Computed values

## In-Zn-O in the amorphous phase (In:Zn at. ratio 5:1), In atom (bonded to 5 O at 2.04 to 2.22 Å), non-defective cell, melt-quench realization 3
r2SCAN results
remark: such values missed their lab check, which had only other elements; a learned potential made the glass
¹¹⁵In quadrupolar coupling constant C_Q: 243 MHz
EFG asymmetry parameter η: 0.19

## Si2H6(ads) → SiH3SiH2(ads) + H(ads) on WSi2(112) (tetragonal, Si termination, Br precoverage 6.4 nm⁻²), periodic surface cell of 1.24 square nanometres
harmonic transition-state theory on optB88-vdW//rev-vdW-DF2 results
remark: the same calculation in rev-vdW-DF2 missed its lab check on clean surfaces' barriers; the surface itself rearranges; the layer has a lower arrangement that the search missed; the saddle has no imaginary mode on a rigid slab; the saddle is mainly another motion than the bond's breaking
base-10 logarithm of the forward reaction rate constant in s⁻¹ at 200 °C: -0.6
base-10 logarithm of the forward reaction rate constant in s⁻¹ at 300 °C: 1.5
base-10 logarithm of the forward reaction rate constant in s⁻¹ at 400 °C: 2.9

## bare wurtzite ZnO(10-10), reaction SiH2Cl2 → SiH2Cl* + Cl* (dissociative adsorption), 1.34 nm² cell
rev-vdW-DF2//r²SCAN+rVV10 results
remark: not checked against measurements
ΔE from isolated reactants to the product in its lowest-energy configuration found: -2.40 eV

## zinc-blende SiGe (F-43m), C on Si's site next to interstitial H, an ordered alloy, charge 0, C3v symmetry, local vibrational mode: the 2nd highest of 4, a bend or wag of H across its bond to C, 2-fold degenerate
RPBE at r²SCAN's lattice results
ω_harm (64-site cell, 1 k-point): 909 cm⁻¹